Formula; Case; Functional; Remark; Length of the shortest of 3 scissile Ga-Sb bonds in the transition-state geometry [Å]; Length of the longest of 3 scissile Ga-Sb bonds in the transition-state geometry [Å]; Lower bound for the TS imaginary mode (magnitude) [1/cm]
clean GaSb(110) surface; "etch step (*Sb)2(*SbBr)GaBr → the surface without it + GaBr(g) (GaBr leaving; once the site has reacted with 1 Br2), 1.58 nm² supercell"; r2SCAN+rVV10; "it's only for a move to another site; the saddle may be that of another motion"; 2.94; 5.16; 87